Computed values

r2SCAN gives cadmium thiogallate (CdGa2S4) (temperature: 300) a lattice thermal conductivity along c at 300 K by the Boltzmann equation in r2SCAN of 7.79 W/(m K).
Meep, on PBEsol predicts that Mo2As3P (Cm) (gap: HSE06, wavelength: 365, period: 100, width: 30, height: 150) has a wire grid's extinction ratio at 365 nm of 51.9 dB and a wire grid's transmittance at 365 nm of 55 %.
r²SCAN+rVV10 gives Ga4GeSb2Se (I-42m) a net moment of 0.0 μB/atom.
r²SCAN+rVV10 gives an As3Ge2Mg2P(30-1) slab (C2) an ionization energy of 5.3 eV.